Rh₇TaSe₃₆Cl₂₄ [P1] by r2SCAN+rVV10 → bulk modulus 16 GPa
Ag₃InCl₈ [C2/m] by r2SCAN+rVV10 → formation energy -0.87 eV/atom
Pb₂Sn₂P₃ [R3̄m] by r2SCAN+rVV10 → density 7.30 g/cm³, cohesive energy 3.42 eV/atom, states at Fermi level 0.26 per eV per atom
MgHf₄N₅ [I4/m] by GGA-PBEsol → mean surface energy of the equilibrium shape 1.68 J/m², flatness of the equilibrium shape 1, elongation of the equilibrium shape 1.01, sphericity of the equilibrium shape 0.81, formation energy of a 5 nm particle -1.604 eV per atom
Ti2Si [I4/mcm], (201) surface by LDA → surface energy 2.66 J/m2
Sn₂SiO₆ [C2/c] by r²SCAN → magnetic moment 0.00 μB/atom
Mg₃TeO₆ (magnesium orthotellurate) [R3] by HSE → calculated least direct gap 5.15 eV
Ba₂PdO₃ [Immm] by r²SCAN → density 6.78 g/cm³, energy above competing phases -59 meV/atom, cohesive energy 4.97 eV/atom
enargite-type copper selenophosphate, Hᵢ by r2SCAN, against HSE06's band edges → defect's donor level, below the conduction-band bottom 0.55 eV, defect's deepest level, from the nearer band edge 0.51 eV, defect's acceptor level, above the valence-band top 0.51 eV, formation energy of interstitial H⁺ at the valence-band top 1.31 eV
Ta₆O [C2/m] by r²SCAN → formation energy -0.62 eV/atom
luzonite-type In₀.₂₅Ga₀.₇₅P (100) by r2SCAN+rVV10 → surface energy 1.23 J/m2
AuRuTe4 [P2/m] by r²SCAN → formation energy -0.18 eV/atom
MgHg2Se3 [Imm2], interstitial Cu by r2SCAN+rVV10 → volume that one added Cu atom takes up 19.0 Å³, change of the cell's net moment with one Cu atom added 0.00 μB
Sr₇Cu₁₆CrO₂₄ [Cm] by r²SCAN → shear modulus 49 GPa, Young's modulus 126 GPa
La₃CuO [Cmcm] by r²SCAN → volume 24.4 Å³/atom
beta-nickel pyroarsenate [C2/m] by r²SCAN → density 4.97 g/cm³, energy above competing phases 38 meV/atom, cohesive energy 4.45 eV/atom
Lu2CSe [P63/mmc] by r²SCAN → volume 18.6 Å³/atom
Ge₂As₂Te₅ [P3̄m1] by r2SCAN+rVV10 → formation energy -0.01 eV/atom
HfB (hafnium monoboride) [Cmcm], (010) surface by r²SCAN → work function 3.49 eV
anatase titanium dioxide (213) by r2SCAN+rVV10 → surface energy 1.08 J/m2 [observed: TiO2 (anatase, I41/amd): mean surface energy 0.74 J/m² (anhydrous surface)]
La2O2(O2) [C2/m] by r2SCAN+rVV10 → density 6.16 g/cm³, energy above competing phases -70 meV/atom, cohesive energy 6.51 eV/atom
Ni₅Al₆ [P3̄m1] by r²SCAN → bulk modulus 159 GPa
Mg₈Hg₇GeO₁₆ [C2/m] by B3LYP → volume 13.8 Å³/atom
fluorite-type rhodium dihydride by r²SCAN → volume 6.8 Å³/atom